{"compound": "Sc7CrB16", "space_group": "P6/mmm", "system": "dilute Cr solute", "method": "r²SCAN", "enthalpy of solution of the dopant [eV]": -0.95, "dopant solution enthalpy ΔH_sol at the solid solubility limit [eV]": 0.71, "dopant relaxation volume [Å3]": -7.7}
{"compound": "orthorhombic ordered Ta₀.₀₆₂₅Nb₀.₉₃₇₅B", "space_group": "Cmm2", "system": "isolated Ta solute atom", "method": "r²SCAN", "enthalpy of solution of the dopant [eV]": -1.02, "dopant solution enthalpy ΔH_sol at the solid solubility limit [eV]": 0.00, "dopant relaxation volume [Å3]": -0.4, "vacancy–solute binding energy Eb [eV]": 0.05}
{"compound": "Sc15RuGe32", "space_group": "Cm", "system": "dilute Ru solute", "method": "r²SCAN", "remark": "with the Ru on Ge", "enthalpy of solution of the dopant [eV]": 0.52, "dopant solution enthalpy ΔH_sol at the solid solubility limit [eV]": 1.49, "dopant relaxation volume [Å3]": -0.8, "vacancy–solute binding energy Eb [eV]": 0.57}
{"compound": "NiAg40Au15", "space_group": "P1", "system": "dilute Ni solute", "method": "r²SCAN", "remark": "with the Ni on Ag", "enthalpy of solution of the dopant [eV]": 0.79, "dopant solution enthalpy ΔH_sol at the solid solubility limit [eV]": 0.79, "dopant relaxation volume [Å3]": -6.9, "vacancy–solute binding energy Eb [eV]": -0.05}
{"compound": "cubic W₃₁Cd intermetallic", "space_group": "Fm3̄m", "system": "isolated Cd solute atom", "method": "DFT-LDA", "enthalpy of solution of the dopant [eV]": 2.17, "dopant solution enthalpy ΔH_sol at the solid solubility limit [eV]": 2.17, "dopant relaxation volume [Å3]": 2.2, "vacancy–solute binding energy Eb [eV]": 0.58}
{"compound": "cubic chromium titanium nitride (CrTi₁₅N₁₆)", "space_group": "Im3̄m", "system": "isolated Cr solute atom", "method": "GGA-PBEsol", "enthalpy of solution of the dopant [eV]": 0.09, "dopant solution enthalpy ΔH_sol at the solid solubility limit [eV]": 0.52, "dopant relaxation volume [Å3]": -1.8, "vacancy–solute binding energy Eb [eV]": 0.00}
{"compound": "monoclinic tungsten indium boride (W₁₅InB₁₆)", "space_group": "C2", "system": "isolated In solute atom", "method": "r²SCAN", "enthalpy of solution of the dopant [eV]": 3.56, "dopant solution enthalpy ΔH_sol at the solid solubility limit [eV]": 3.56, "dopant relaxation volume [Å3]": 4.4, "vacancy–solute binding energy Eb [eV]": 0.61}
{"compound": "monoclinic vanadium iron carbide (V₁₅FeC₈)", "space_group": "Cm", "system": "isolated Fe solute atom", "method": "r²SCAN", "enthalpy of solution of the dopant [eV]": 1.19, "dopant solution enthalpy ΔH_sol at the solid solubility limit [eV]": 1.25, "dopant relaxation volume [Å3]": -1.2, "vacancy–solute binding energy Eb [eV]": 0.72}